First-principles data

crystal, case, method, remark, result
Ruddlesden-Popper Sr₅Ti₄O₁₃ with Ti-site Sn substitution (x = 2/2 per formula unit), "lowest arrangement found, stress-free, space group Cc, the ideal Ruddlesden-Popper cell's axes a ≤ b, single domain at 0 K and fixed strain", DFT-LDA, "the same calculation in r2SCAN+rVV10 missed its lab check; functionals disagree over twofold along one direction; functionals disagree on whether it's polar; the cell is polar, so this may be a frozen ferroelectric's response", smallest eigenvalue of the static dielectric tensor 26.1; intermediate principal static dielectric constant 148; max. principal static k-value 150
gaseous Zn(NH2), name: amidozinc, G0W0@ωB97X-D3(BJ)//ωB97X-D3(BJ), not checked against measurements, "binding energy of occupied level 7, counted from the highest, with levels of like energy grouped 17.1 eV; binding energy of occupied level 8, counted from the highest, with levels of like energy grouped 17.2 eV; binding energy of occupied level 9, counted from the highest, with levels of like energy grouped 25.5 eV"
"AlN(10-10), with one NH2 on each top Al and one H on each top N", "band of the N-C stretch of CH3 bonded to N (mixed with the N-C stretch of CH2 bonded to C and N; C-C stretch of CH3 bonded to C; the highest in wavenumber of 3 such; one mode per cell) at the reacting site after the step N-H* + Hf(NEtMe)4 → N-Hf(NEtMe)3* + HNEtMe, 0.9 nm² cell", GGA-PBEsol, "not checked against measurements; the product may have lower forms; rough, from few k-points", IR band intensity per simulation cell (sum over both field directions parallel to the surface) 74 km/mol
O solute diffusion in the bcc Nb lattice, -, r²SCAN, this method missed its lab check, ΔE_sub of O relative to the most stable O state there 2.05 eV; energy of the O interstitial relative to the lowest-energy O configuration there 0.00 eV
the reaction SiH3N(CH3)2* → N(CH3)2* + SiH3* on Si-terminated MnP-type RhSi(011) (axes b < a < c) precovered with 3.8 PF3 per nm², 1.58 nm² cell, optB88-vdW//rev-vdW-DF2, "the same calculation in rev-vdW-DF2 missed its lab check on clean surfaces' barriers; the layer rearranges into a higher form than its reference, and a lower one may exist; an adsorbed state may be short-lived; it may split as it lands; the barrier may be far too high, as the path may not begin at the reactant's lowest pose; only an estimate, as no saddle converged", reaction barrier measured from the adsorbed reactant 0.41 eV
vacant O site near the boundary between non-crystalline SiO₂ and non-crystalline InGaZnO₄, "within non-crystalline InGaZnO₄, 6.4 Å from interface no. 1", HISS, one site in one model; one charge is only metastable; the glass itself may hold the carrier; the defect moves or rebonds away from this site; a lower structure may be missing; the same calculation in HSE06 missed its lab check, Fermi level above the amorphous InGaZnO₄ VBM at which charge states +2 and 0 have equal formation energy 3.81 eV
amorphous InGaO_x (In/Ga = 1/2), hydroxyl's H at interstitial H (charge -1; with two electrons trapped on metals), LAK on r2SCAN geometries, "such values missed their lab check, which had only other elements; a learned potential made the glass; some sites may ionize in a larger cell; some sites aren't minima in HSE06; most sites include a lasting rearrangement of the glass; most sites are probably less stable than at charge +1", "absolute ²H quadrupole coupling constant C_Q, averaged over the 4 sites where the attached O is coordinated by 2 In and 1 Ga 0.228 MHz; absolute ²H quadrupole coupling constant C_Q, averaged over the 11 sites where the attached O is coordinated by 1 In and 1 Ga 0.248 MHz; absolute ²H quadrupole coupling constant C_Q, averaged over the 7 sites where the attached O is coordinated by 1 In and 2 Ga 0.217 MHz"
beta-Ga₂O₃, "Ga-site Ag, charge -1, spin 1/2, on the Ga site with 6 O at a mean 2.00 Å, about C1 symmetry, nucleus: Ga with 4 O at 1.81 to 1.87 Å, 3.29 Å from the atom with the most spin", PBEsol on HSE06 geometries, -, e²qQ/h for ⁶⁹Ga -17.9 MHz; atomic spin population (Voronoi partitioning) 0.002 electrons
amorphous In-Zn oxide (In:Zn = 1:1), "O atom (bonded to 3 In; to 4 In without the defect; 2.16 Å from the defect) at an O vacancy holding one H (charge +1; as H on metal; the missing O was bonded to 3 In; nearest metals In at 1.9 Å, In at 2.3 Å, In at 2.6 Å, Zn at 3.3 Å and Zn at 3.3 Å)", r²SCAN, such values missed their lab check; a learned potential made the glass; includes a lasting rearrangement of the glass, ¹⁷O quadrupole coupling constant (C_Q) 6.15 MHz; EFG asymmetry parameter η 0.62
amorphous InGaO_x (In/Ga = 1/1), "Ga atom (bonded to 5 O; 3.99 Å from the defect) at an O vacancy holding one H (charge +1; as H on metal; the missing O was bonded to 3 In and 1 Ga; nearest metals In at 2.5 Å, In at 2.5 Å, In at 2.7 Å, Ga at 2.7 Å and In at 3.0 Å)", HSE06 on r2SCAN geometries, such values missed their lab check; a learned potential made the glass; includes a lasting rearrangement of the glass, C_Q (e²qQ/h) of ⁷¹Ga 18.6 MHz
Si, "substitutional As impurity neighboring a substitutional Te impurity, ground-state configuration in each charge state", DD-r2SCAN, the pair may not be bound, "transition level ε(+/2+) measured from the VBM 0.07 eV; dε(+2/+1)/dP, referenced to the VBM -13 meV/GPa; pressure dependence of the (+2/+1) level depth below E_C, d(E_C − E_T)/dP -4 meV/GPa"
short-circuited TiN(111)/wz-Al₀.₆₇Sc₀.₃₃N(0001)/TiN(111) heterostructure with each electrode terminated by its Ti plane, "8 cation planes thick, ordered alloy with zigzag chains of the rarer cation, rock-salt TiN strained to fit the film, abrupt single-domain model, with 1/3 H added for each outermost cation at its top interface, polarized toward the top interface, at the interface that the polarization points toward", r2SCAN+rVV10, not checked against measurements; the electrode is strained by up to 5.6%, 2D density of Al(film)···Ti(electrode) close contacts 21.7 per nm²; shortest Al(film)–Ti(electrode) distance 3.06 Å; interatomic distance averaged over Al(film)···Ti(electrode) contacts 3.10 Å